DFT results

We ran PET-OMat-S (machine-learned potential) on tetragonal ordered Sc₀.₅Ga₀.₅N in P4/mmm (+4.5% biaxial strain parallel to (001)) and found that its strain energy is 40.34 meV/atom and its mean biaxial stress (tension positive) is 12.02 GPa.

When orthorhombic NbVSe₅ in Pmn2₁ is calculated with PBE+U, the volume is 29.0 Å³ per atom.

We ran GGA-PBE on Al2NP in R3m and found that its ρ is 2.683 g cm⁻³, its mean NN distance is 2.059 angstrom, its lattice parameter a is 3.485 angstrom, its unit-cell parameter c is 34.94 angstrom and its d_avg (Al site to first-shell neighbours) is 2.137 angstrom.

When wurtzite gallium antimonide is calculated with MACE-MPA-0+D3(BJ) (machine-learned potential), the G_H is 26.97 GPa, the aggregate Young's modulus Y (VRH) is 69.67 GPa, the C11 is 92.03 GPa, the C12 is 41.54 GPa, the C13 is 29.34 GPa and the C33 is 117.5 GPa. When GaSb (sphalerite, F-43m) is measured, the Young's modulus is 76 GPa. When GaSb (zincblende, F-43m) is measured, the shear modulus is 35.4 GPa (isotropic polycrystal average).

When tetragonal Ba₃HfTi₂O₉ in P4/mmm (strained +2.25% in shear between [100] and [001]) is calculated with GGA-PBEsol, the mean NN distance is 2.156 angstrom, the distance from titanium to the closest atom in its first coordination shell is 1.951 angstrom and the distance from Ti to its farthest first-shell neighbor is 2.030 angstrom.

We ran SevenNet-l3i5 (machine-learned potential) on trigonal Cr₄TiCN₄ in P3m1 and found that its G_H is 144.0 GPa, its aggregate Young's modulus Y (VRH) is 378.6 GPa, its C11 is 524.0 GPa, its C12 is 265.8 GPa, its C13 is 173.5 GPa and its C33 is 811.4 GPa.

We ran rev-vdW-DF2 on monoclinic ordered W₀.₅Mo₀.₅Te₂ in C2/m and found that its volume is 25.4 Å³ per atom.

We ran PBEsol+U on a free-standing 2D crystal of nickel thiophosphate (NiPS₃) (remark: not the ground state) and found that its largest on-site spin moment is 1.461 μB.

When quartz (silicon dioxide) in P3₂21 (-2% [0001] uniaxial strain) is calculated with AM05, the calculated band gap is 5.81 eV. In experiments on unstrained SiO2 (quartz, P3121), the band gap is 9.0 eV (approximate).

When orthorhombic InAlPSb in Pmm2 (strained +4.5% in shear between [010] and [100]) is calculated with GGA-PBE, the strain energy is 3.625 meV/atom and the stress in shear is 0.927 GPa.

When tetragonal RbMg₂AsS in I-4m2 is calculated with GGA-PBE, the ρ is 2.576 g cm⁻³, the mean NN distance is 2.607 angstrom, the lattice parameter a is 4.657 angstrom, the unit-cell parameter c is 14.33 angstrom and the average Mg-site bond length (3 nearest neighbors) is 2.540 angstrom.

When Na6SiS in P-6m2 is calculated with PET-OMat-S (machine-learned potential), the formation energy per atom is -0.28 eV/atom.

We ran mBJ on monoclinic HfGeSi₂O₈ in C2/m and found that its calculated band gap is 4.93 eV.

We ran GGA-PBE on ZrAgZnC2 in I-4m2 (-2.4% biaxial strain in the (001) plane, other dimensions held) and found that its lowest ω_opt(Γ) (< 0 if imaginary) is -31.03 1/cm.

When orthorhombic Pt₃Cd₃ZnSn in Pmm2 is calculated with PET-OMat-S (machine-learned potential), the G_H is 19.86 GPa and the aggregate Young's modulus Y (VRH) is 54.84 GPa.

When tetragonal ordered W₀.₇₅Mo₀.₂₅Se₃ in P4 is calculated with PBE0@PBE, the calculated band gap is 1.38 eV.

When Mg2Zn5O7 in Cm (-2.4% biaxial strain in the (001) plane) is calculated with GGA-PBEsol, the volume is 11.5 Å³ per atom.

When orthorhombic HgZn₃S₂Se₂ in Amm2 (-1% biaxial strain parallel to (010)) is calculated with PBE0@PBE, the calculated E_g (direct) is 2.606 eV.

When Sc3Ge2N3O4 in I-4m2 is calculated with r²SCAN, the ρ is 5.055 g cm⁻³, the mean NN distance is 1.956 angstrom, the lattice parameter a is 3.669 angstrom, the unit-cell parameter c is 18.85 angstrom and the average Ge-site bond length (5 nearest neighbors) is 1.858 angstrom.

We ran MACE-MPA-0 (machine-learned potential) on tetragonal Mg₂HfZrO₆ in P4/mmm (remark: without LO-TO splitting) and found that its highest Γ-point phonon frequency is 864 1/cm.

When monoclinic NiCoB₂ in P2₁/m is calculated with GGA-PBE, the density of states N(E) averaged over approximately E_F ± 0.2 eV is 0.505 states/eV per atom.

When monoclinic Pt₂Ni₂GeSi₃ in Pm (-0.8% biaxial strain parallel to (001)) is calculated with GGA-PBE, the density of states N(E) averaged over approximately E_F ± 0.2 eV is 0.330 states/eV per atom.

When tetragonal K₂La₂Hf₃O₁₀ in I4/mmm is calculated with GGA-PBE, the ρ is 6.732 g cm⁻³, the mean NN distance is 2.168 angstrom, the lattice parameter a is 4.069 angstrom, the unit-cell parameter c is 31.32 angstrom and the d_avg (Hf site to first-shell neighbours) is 2.011 angstrom.

We ran PET-OMat-S (machine-learned potential) on InGaSb2 in P3m1 and found that its formation energy per atom is -0.10 eV/atom.